Simulation summary

compound	symmetry	case	theory	remark	formation energy [eV]
trigonal ordered GaTe0.25Se0.5S0.25	P3m1, trigonal	neutral S on the Ga site (site 3 of 4), relative to the pure elements, supercell of 32 atoms	PBE+D3(BJ)	doubtful	2.0
CuSnO2	Pm	neutral Sn vacancy (site 2 of 3), 24-atom cell, from the pure elements	DFT (PBE)	doubtful: it includes the strain energy of another functional's geometry	1.7
cubic BAs	-	neutral As self-interstitial, 32-atom simulation cell, As-rich chemical potentials	DFT (PBEsol)	-	7.6
Hf3Zr2N5	R-3m	neutral Zr vacancy, 30-atom cell, from the pure elements	DFT (PBE)	doubtful	2.7
trigonal TiCoNiSi6	P3m1, trigonal	neutral Ti vacancy, relative to the pure elements, supercell of 36 atoms	DFT (PBE)	-	2.8
PtSSe	-	neutral Se vacancy in a sheet, relative to the pure elements, supercell of 36 atoms	PET-OMat-S (machine-learned potential)	-	1.7
monoclinic ordered Ge0.25Sn0.75O2	P2/m, monoclinic	neutral Sn vacancy (site 1 of 2), relative to the pure elements, supercell of 48 atoms	MACE-MPA-0+D3(BJ) (machine-learned potential)	-	11.4
HfB2	P-3m1	neutral Hf vacancy, 54-atom cell, B-rich	r2SCAN meta-GGA	-	2.0
rhombohedral AgBiSe2	-	neutral Ag on the Bi site, relative to the pure elements, supercell of 28 atoms	DFT (PBEsol)	-	1.2
rhombohedral CaHfO2F2	R3m, rhombohedral	neutral F vacancy (7-fold site), relative to the pure elements, supercell of 24 atoms	DFT (PBEsol)	-	6.5
Zn2SSe	P3m1	neutral Zn vacancy (next to 3 S and 1 Se), 36-atom cell, from the pure elements	PBE+D3(BJ)	doubtful: it includes the strain energy of another functional's geometry	3.4
CsCl-type MgRh	Pm-3m	neutral Rh vacancy, 32-atom cell, Mg-rich	DFT (PBE)	-	0.2
monoclinic ZrO2	P21/c	neutral O vacancy (3-fold site), 24-atom cell, Zr-rich	DFT (PBE)	-	0.9
orthorhombic ordered Ta0.5Nb0.5P	Imm2, orthorhombic	neutral Nb vacancy, relative to the pure elements, supercell of 36 atoms	PET-OMat-S (machine-learned potential)	-	3.8
cubic Cd2ZrO4	Fd-3m, cubic	neutral O vacancy, relative to the pure elements, supercell of 28 atoms	DFT (PBE)	-	4.1
tetragonal Ti2TaNi2Al11	P4mm, tetragonal	neutral Ni vacancy (next to 12 Al), relative to the pure elements, supercell of 32 atoms	PET-OMat-S (machine-learned potential)	-	2.1